| crystal | theory | d(Hf–N) in the adsorbate [Å] |
|---|---|---|
| Hf(NH2)Cp adsorbed on Hf/N-terminated HfN(100) | rev-vdW-DF2 | 2.18 |